## RuCoCaP$_2$ (I-4m2, #119)
r²SCAN results
main component V$_{zz}$ of the EFG tensor at Ca: -0.92 ×10²¹ V/m²
electric field gradient asymmetry η at the calcium nucleus: 0.00
magnitude of e²qQ/h at the Ca site: 0.910 MHz
maximum calcium nuclear quadrupole resonance (NQR) frequency: 0.195 MHz
main component V$_{zz}$ of the EFG tensor at Co: -1.53 ×10²¹ V/m²
electric field gradient asymmetry η at the cobalt nucleus: 0.00

## Mn$_3$TlLi$_4$Cl$_{12}$ (P1, #1)
r²SCAN+U+rVV10 results
main component V$_{zz}$ of the EFG tensor at Tl: -10.7 ×10²¹ V/m²
electric field gradient asymmetry η at the thallium nucleus: 0.10

## Sc3AgAl3Sn2 (P-62m)
r²SCAN results
main component V$_{zz}$ of the EFG tensor at Al: -0.83 ×10²¹ V/m²
electric field gradient asymmetry η at the aluminum nucleus: 0.80
magnitude of e²qQ/h at the Al site: 2.95 MHz
maximum aluminum nuclear quadrupole resonance (NQR) frequency: 0.807 MHz
main component V$_{zz}$ of the EFG tensor at Sn: -10.4 ×10²¹ V/m²
electric field gradient asymmetry η at the tin nucleus: 0.00

## ZnInGa5 (P4/mmm)
r²SCAN results
main component V$_{zz}$ of the EFG tensor at Zn: -0.46 ×10²¹ V/m²
electric field gradient asymmetry η at the zinc nucleus: 0.00
magnitude of e²qQ/h at the Zn site: 1.37 MHz
maximum zinc nuclear quadrupole resonance (NQR) frequency: 0.411 MHz
main component V$_{zz}$ of the EFG tensor at In: 3.39 ×10²¹ V/m²
electric field gradient asymmetry η at the indium nucleus: 0.00

## Al$_2$Cu$_2$PdCoTi$_2$ (P-4m2, #115)
r²SCAN results
main component V$_{zz}$ of the EFG tensor at Al: -0.28 ×10²¹ V/m²
electric field gradient asymmetry η at the aluminum nucleus: 0.18
magnitude of e²qQ/h at the Al site: 0.976 MHz
maximum aluminum nuclear quadrupole resonance (NQR) frequency: 0.291 MHz

## ZnPdMg$_2$Ba (P4/mmm, #123)
r²SCAN results
main component V$_{zz}$ of the EFG tensor at Ba: -0.38 ×10²¹ V/m²
electric field gradient asymmetry η at the barium nucleus: 0.00
magnitude of e²qQ/h at the Ba site: 2.17 MHz
maximum barium nuclear quadrupole resonance (NQR) frequency: 1.08 MHz
main component V$_{zz}$ of the EFG tensor at Mg: -3.47 ×10²¹ V/m²
electric field gradient asymmetry η at the magnesium nucleus: 0.23

## C$_8$H$_2$O$_4$Cl$_4$ (P2$_1$/c, #14)
r²SCAN+rVV10 results
main component V$_{zz}$ of the EFG tensor at H: 2.44 ×10²¹ V/m²
electric field gradient asymmetry η at the hydrogen nucleus: 0.11
magnitude of e²qQ/h at the H site: 0.169 MHz
maximum hydrogen nuclear quadrupole resonance (NQR) frequency: 0.131 MHz

## Pd$_3$NiZr$_2$HfAs$_4$ (Pm, #6)
r²SCAN results
main component V$_{zz}$ of the EFG tensor at Hf: 11.5 ×10²¹ V/m²
electric field gradient asymmetry η at the hafnium nucleus: 0.53
magnitude of e²qQ/h at the Hf site: 936 MHz
maximum hafnium nuclear quadrupole resonance (NQR) frequency: 195 MHz
main component V$_{zz}$ of the EFG tensor at Ni: 4.26 ×10²¹ V/m²
electric field gradient asymmetry η at the nickel nucleus: 0.26

## Co$_3$Fe (Pm-3m, #221)
r²SCAN results
main component V$_{zz}$ of the EFG tensor at Fe: 0.00 ×10²¹ V/m²
main component V$_{zz}$ of the EFG tensor at Co: 2.83 ×10²¹ V/m²
electric field gradient asymmetry η at the cobalt nucleus: 0.00
magnitude of e²qQ/h at the Co site: 28.7 MHz
maximum cobalt nuclear quadrupole resonance (NQR) frequency: 6.16 MHz

## Ga$_2$In$_2$Ag$_5$ (C2/m, #12)
r²SCAN results
main component V$_{zz}$ of the EFG tensor at In: 15.6 ×10²¹ V/m²
electric field gradient asymmetry η at the indium nucleus: 0.03
magnitude of e²qQ/h at the In site: 291 MHz
maximum indium nuclear quadrupole resonance (NQR) frequency: 48.5 MHz
main component V$_{zz}$ of the EFG tensor at Ga: -6.85 ×10²¹ V/m²
electric field gradient asymmetry η at the gallium nucleus: 0.46

## ZnZr$_3$C$_2$ (P6$_3$/mmc, #194)
r²SCAN results
main component V$_{zz}$ of the EFG tensor at Zn: -11.3 ×10²¹ V/m²
electric field gradient asymmetry η at the zinc nucleus: 0.00
magnitude of e²qQ/h at the Zn site: 33.2 MHz
maximum zinc nuclear quadrupole resonance (NQR) frequency: 9.96 MHz
main component V$_{zz}$ of the EFG tensor at C: 0.34 ×10²¹ V/m²
electric field gradient asymmetry η at the carbon nucleus: 0.00

## InRu$_2$CoSc$_4$ (R-3m, #166)
r²SCAN results
main component V$_{zz}$ of the EFG tensor at Co: 1.64 ×10²¹ V/m²
electric field gradient asymmetry η at the cobalt nucleus: 0.01
magnitude of e²qQ/h at the Co site: 16.6 MHz
maximum cobalt nuclear quadrupole resonance (NQR) frequency: 3.57 MHz
main component V$_{zz}$ of the EFG tensor at Ru: -0.96 ×10²¹ V/m²
electric field gradient asymmetry η at the ruthenium nucleus: 0.57

## TcAgLiF$_6$ (P-31c, #163)
r²SCAN results
main component V$_{zz}$ of the EFG tensor at Li: -0.027 ×10²¹ V/m²
electric field gradient asymmetry η at the lithium nucleus: 0.00
magnitude of e²qQ/h at the Li site: 0.026 MHz
maximum lithium nuclear quadrupole resonance (NQR) frequency: 0.013 MHz
main component V$_{zz}$ of the EFG tensor at Ag: -2.17 ×10²¹ V/m²
electric field gradient asymmetry η at the silver nucleus: 0.00

## Ag$_4$YLa (Cmmm, #65)
r²SCAN results
main component V$_{zz}$ of the EFG tensor at La: 1.27 ×10²¹ V/m²
electric field gradient asymmetry η at the lanthanum nucleus: 0.72
magnitude of e²qQ/h at the La site: 6.35 MHz
maximum lanthanum nuclear quadrupole resonance (NQR) frequency: 1.29 MHz
main component V$_{zz}$ of the EFG tensor at Y: -1.36 ×10²¹ V/m²
electric field gradient asymmetry η at the yttrium nucleus: 0.30

## MgNa$_2$TeS$_4$ (Imma, #74)
r²SCAN results
main component V$_{zz}$ of the EFG tensor at Mg: 0.57 ×10²¹ V/m²
electric field gradient asymmetry η at the magnesium nucleus: 0.67
magnitude of e²qQ/h at the Mg site: 2.73 MHz
maximum magnesium nuclear quadrupole resonance (NQR) frequency: 0.762 MHz
main component V$_{zz}$ of the EFG tensor at Te: -11.5 ×10²¹ V/m²
electric field gradient asymmetry η at the tellurium nucleus: 0.11

## Sn$_6$Rh$_4$Ba (I-42m, #121)
r²SCAN results
main component V$_{zz}$ of the EFG tensor at Ba: 14.7 ×10²¹ V/m²
electric field gradient asymmetry η at the barium nucleus: 0.00
magnitude of e²qQ/h at the Ba site: 83.9 MHz
maximum barium nuclear quadrupole resonance (NQR) frequency: 42.0 MHz
main component V$_{zz}$ of the EFG tensor at Rh: -4.60 ×10²¹ V/m²
electric field gradient asymmetry η at the rhodium nucleus: 0.88